Cu (Fm-3m), under uniaxial compression along [100], all other stress components relaxed by DFT (r2SCAN) -> length of the most stretched Cu–Cu bond at 0% compressive strain 2.527 Å, length of the most stretched Cu–Cu bond at 0.8% compressive strain 2.535 Å, length of the most stretched Cu–Cu bond at 2% compressive strain 2.549 Å, length of the most stretched Cu–Cu bond at 4% compressive strain 2.573 Å, length of the most stretched Cu–Cu bond at 6% compressive strain 2.599 Å, length of the most stretched Cu–Cu bond at 7% compressive strain 2.613 Å